The (11-20) facet of vanadium digermanide (P6222) (slab thickness = 8.7 Å) was studied in BEEF-vdW (remark: doubtful: it includes the strain energy of another functional's geometry), where its surface energy equals 1.26 J/m2.
The (110) surface of RuRh2Pt (P4mm) (3.8 Å film) was studied in MACE-MPA-0 (machine-learned potential), where its surface energy equals 2.29 J/m2.
Within r2SCAN meta-GGA, the (11-20) surface of MgHg2Zn2Te5 (R3m) (8.9 Å film) is found to have a surface energy of 0.22 J/m2.
Within r2SCAN meta-GGA, the (11-20) facet of CoPtGe4 (R-3m) (slab thickness = 8.1 Å) is found to have a surface energy of 1.05 J/m2.